First-principles data

Compound	Symmetry	Case	Theory	Result
V2ReAl	P42/mmc, #131	-	PBEsol	optical reflectance for 589 nm light 56.32 %; RI at 193 nm 1.297
IrNiCu2Ag3	Cm	-	PBEsol	E_form 0.26 eV atom⁻¹
body-centered cubic Nb	-	+1.6% (110) biaxial strain	AM05	average DOS within approximately ±0.2 eV of the Fermi level 1.563 states/eV per atom; Fermi-surface average of v_F 5.406 10⁵ m/s
VMnIrRh	Pmmm, #47	-	LDA	isotropic Poisson ratio (VRH) 0.260; longitudinal acoustic velocity (polycrystalline average) 6.207 km s⁻¹; transverse elastic wave velocity in the polycrystal 3.537 km s⁻¹; θ_D from the mean sound velocity 503.8 K
MnZn4Sn	R3m, #160	same cell size and shape as MnCu4Sn	r2SCAN	average DOS within approximately ±0.4 eV of the Fermi level 0.466 states/eV per atom; maximum local spin moment 3.762 μB
VMoS4	C2/m, #12	-	rVV10	average DOS within approximately ±0.4 eV of the Fermi level 0.579 states/eV per atom
Pt2Ni2AgRu3	I4mm, #107	-	SevenNet-0 (machine-learned potential)	E_form 0.28 eV atom⁻¹
Ag4PbGeSe2Te4	Cm, #8	-	r2SCAN	average nearest-neighbor distance at the 4-coordinate Pb site 3.009 Å